tetragonal FeHf$_{3}$Ru$_{4}$ [P4/mmm]; r²SCAN; density of electronic states g(E) within roughly 0.4 eV on either side of the Fermi level 0.299 states/eV per atom; near-E$_{F}$ spin polarization 16.61 %; maximum atom-resolved spin moment 3.479 Bohr magnetons
monoclinic Cu$_{8}$Mg$_{3}$Zn [Cm], neutral Cu-site vacancy (site 5 of 6), supercell size: 36 atoms; rMS-RPBEl; density of electronic states g(E) within roughly 0.4 eV on either side of the Fermi level 0.358 states/eV per atom
tetragonal Co$_{2}$IrTi [P4/mmm]; LDA; density of electronic states g(E) within roughly 0.4 eV on either side of the Fermi level 1.232 states/eV per atom
NbSe4 [C2/c], Bi substituting for Nb, 1 in 6; HSE06; density of electronic states g(E) within roughly 0.4 eV on either side of the Fermi level 0.179 states/eV per atom
tetragonal LaNiPdSb$_{2}$ [P4/nmm]; HSE06; density of electronic states g(E) within roughly 0.4 eV on either side of the Fermi level 0.329 states/eV per atom
monoclinic Ag$_{2}$AlMn$_{2}$S$_{6}$ [C2/m]; HSE06; density of electronic states g(E) within roughly 0.4 eV on either side of the Fermi level 0.141 states/eV per atom; near-E$_{F}$ spin polarization 99.86 %; maximum atom-resolved spin moment 3.533 Bohr magnetons
HfNi4Al3 [P4/mmm]; r2SCAN+SOC; density of electronic states g(E) within roughly 0.4 eV on either side of the Fermi level 0.504 states/eV per atom
hexagonal GeN$_{3}$Ti$_{4}$ [P6$_{3}$/mmc], In at the Ge position, 16.7% In-doped; GGA-PBEsol; density of electronic states g(E) within roughly 0.4 eV on either side of the Fermi level 0.425 states/eV per atom
tetragonal ordered Cs0.5Rb0.5CdSb [P4mm]; HSE06; density of electronic states g(E) within roughly 0.4 eV on either side of the Fermi level 0.085 states/eV per atom
Zr3In [I4/mmm], Hf substituting for Zr (site 1 of 2), 1 in 27; HSE06; density of electronic states g(E) within roughly 0.4 eV on either side of the Fermi level 0.692 states/eV per atom
tetragonal Ge$_{2}$NbSb$_{2}$Zr [P4mm], neutral Nb-on-Zr antisite, supercell size: 24 atoms; OFR2; density of electronic states g(E) within roughly 0.4 eV on either side of the Fermi level 0.311 states/eV per atom
orthorhombic Nb$_{2}$S$_{8}$VW [Pmm2], neutral S-site vacancy (site 1 of 4), supercell size: 24 atoms; r2SCAN+D3(BJ); density of electronic states g(E) within roughly 0.4 eV on either side of the Fermi level 0.478 states/eV per atom